alpha-alumina, Rh_{Al}, μ_tot(q = 0) = 0 μB, μ_tot(q = -1) = 1 μB | HSE06 hybrid DFT | acceptor ionization energy (−1/0) 5.34 eV | Ec − ε(−1/0) 2.77 eV
monoclinic gallium oxide, N_{i}, N↑ − N↓ equivalent to 2 μB at q = +1 and 1 μB at q = 0, higher-lying local minimum at q = +1 | DD-r2SCAN | ε(0/+1) − Ev 2.85 eV | donor ionization energy (0/+1) 2.69 eV
cubic scandium oxide [Ia-3, #206], N_{O}, lowest-energy configuration for each charge state | HSE06 hybrid DFT (remark: not checked against measurements) | ε(0/+2) − Ev 1.88 eV | dε(+2/0)/dP, referenced to the VBM -10 meV/GPa | pressure coefficient of EC − ε(+2/0) 18 meV/GPa
rhombohedral yttrium oxyfluoride [R-3m, #166], Si_{i} | HSE06 hybrid DFT (remark: a lower state may be missing; the guest may have taken a host atom's site; the host's gap may be too narrow; this method missed its lab check) | ε(+2/+4) − Ev 3.64 eV | Ec − ε(+2/+4) 2.98 eV